First-principles data

r²SCAN run on Pd2Pt5Ga (space group Pbam) finished: colour parameter L* = 86, a* value = 0.00, CIELAB b* = 4, chroma C* = 4
r²SCAN run on La6CoRh2Ir (space group R3) finished: nearest-neighbour bond length d(La–Co) = 2.79 Å, nearest-neighbour bond length d(La–Rh) = 2.86 Å, nearest-neighbour bond length d(La–Ir) = 2.90 Å
r²SCAN run on CeGeOSe2 (space group P21/m) finished: number of 4p electrons per germanium atom in filled states = 1.7, Ge 4p-band center vs. EF (occupied states) = -3.40 eV, number of 2p electrons per oxygen atom in filled states = 4.6, O 2p-band center vs. EF (occupied states) = -4.35 eV, number of 4p electrons per selenium atom in filled states = 4.4, Se 4p-band center vs. EF (occupied states) = -2.65 eV
r²SCAN run on CaScSe2 (space group R-3m) finished: formation enthalpy = -2.03 eV/atom
r²SCAN run on TiTa2C2 (space group C2/c) finished: density of states at the Fermi level with spin-orbit coupling = 0.52 per eV per atom, atomization energy per atom with SOC = 7.72 eV/atom
r²SCAN+rVV10 run on Cs3Pb2PaS6 (space group C2/m) finished: number of 5f electrons per protactinium atom in filled states = 1.6, band center ε_5f − E_VBM of occupied Pa states = -1.12 eV, number of 3p electrons per sulfur atom in filled states = 4.7, band center ε_3p − E_VBM of occupied S states = -1.66 eV
r²SCAN run on Zr3AgZn2 (space group P4/mmm) finished: interband contribution to ε2 at 0.5 eV = 52, interband contribution to ε2 at 0.75 eV = 39, interband contribution to ε2 at 1 eV = 38, interband contribution to ε2 at 1.25 eV = 30, interband contribution to ε2 at 1.5 eV = 22, interband contribution to ε2 at 2 eV = 22
r²SCAN run on Na2SrGeS4 (space group R3c) finished: in-plane (ab) hole effective mass = 5.1 m₀, hole mass parallel to the c-axis = 3.2 m₀
r²SCAN run on Cu3Rh3Se8 (space group R-3m) finished: mean atomic volume = 19.5 Å³ per atom
r²SCAN run on La2Pd3PtAl2 (space group P3m1) (remark: metallic, and in good metals electrons carry most of the heat) finished: K/G = 2.83, vl = 4.06 km s⁻¹, transverse speed of sound = 1.99 km s⁻¹, average speed of sound = 2.24 km s⁻¹, θ_Debye = 242 K, κL,min = 0.59 W m-1 K-1
r²SCAN run on ReSbO6 (space group P21/m) finished: n-type DOS effective mass = 1.9 m₀, NC (300 K) = 6.8e+19 cm^-3, energy difference between the first and second conduction bands = 0.15 eV, effective mass of holes = 4.9 m₀, hole density-of-states effective mass = 8.2 m₀, valence band effective density of states Nv at 300 K = 5.9e+20 cm^-3
r²SCAN run on NdHg (space group Pm-3m) finished: mean Nd Bader volume = 22.9 Å³, mean Hg Bader volume = 32.5 Å³
r²SCAN run on Ti4GePN2 (space group P-6m2) finished: incompressibility = 190 GPa
r²SCAN run on α-PbO2 (space group Pbcn) finished: Pb 6s projected DOS at the Fermi level (states/eV per Pb atom) = 0.00, Pb 6p projected DOS at the Fermi level (states/eV per Pb atom) = 0.00, O 2p projected DOS at the Fermi level (states/eV per O atom) = 0.034
r²SCAN run on SrNiC2 (space group Amm2) finished: average electron effective mass = 1.10 m₀
r²SCAN run on Zr4N3 (space group C2/m) finished: intensity reflection coefficient at 450 nm = 59 %, intensity reflection coefficient at 550 nm = 60 %, intensity reflection coefficient at 633 nm = 58 %, intensity reflection coefficient at 650 nm = 57 %
r²SCAN run on Rb2Cu2MnS4 (space group P42/mcm) finished: formation enthalpy = -0.90 eV/atom
r²SCAN run on Sr3Y2Ge3O12 garnet finished: number of 4d electrons per yttrium atom in filled states = 1.2, band center ε_4d − E_VBM of occupied Y states = -2.15 eV, number of 4s electrons per germanium atom in filled states = 0.6, band center ε_4s − E_VBM of occupied Ge states = -6.12 eV, number of 4p electrons per germanium atom in filled states = 1.0, band center ε_4p − E_VBM of occupied Ge states = -3.26 eV
r²SCAN+rVV10 run on AgBSe2 (space group P-1) finished: electron effective mass along an axis tilted 3 degrees from [111] = 0.26 m₀, electron effective mass along an axis tilted 19 degrees from [10−1] = 0.54 m₀, electron effective mass along an axis tilted 13 degrees from [01−1] = 3.5 m₀
r²SCAN+U+rVV10 shifted to the HSE06 gap run on V3SeCl7 (space group Cm) finished: calculated onset energy in excess of the band gap Eg = 0.00 eV, absorption threshold for vertical transitions at α = 10 μm⁻¹ = 2.52 eV, direct-transition absorption coefficient α(589 nm) = 0.00 per μm, ideal PCE at 0.5 μm absorber thickness (direct transitions only) = 16.4 %
r²SCAN run on LaPdAgSn2 (space group P4/nmm) (remark: metallic, and in good metals electrons carry most of the heat) finished: K/G = 2.84, vl = 3.93 km s⁻¹, transverse speed of sound = 1.92 km s⁻¹, average speed of sound = 2.16 km s⁻¹, θ_Debye = 224 K, κL,min = 0.53 W m-1 K-1
HSE run on MnGeF6 (space group Fm-3m) finished: calculated direct band gap = 4.95 eV
r²SCAN run on La6Ni4RuAl3Sn (space group P-6m2) finished: colour parameter L* = 78, a* value = 2, CIELAB b* = -1, chroma C* = 2
r²SCAN run on CrIr3 (space group Pm-3m) (remark: metallic, and in good metals electrons carry most of the heat) finished: PBEsol Wiedemann-Franz electronic thermal conductivity κel at 300 K = 87 W m-1 K-1, K/G = 1.44, vl = 5.66 km s⁻¹, transverse speed of sound = 3.40 km s⁻¹, average speed of sound = 3.76 km s⁻¹, θ_Debye = 467 K, κL,min = 1.2 W m-1 K-1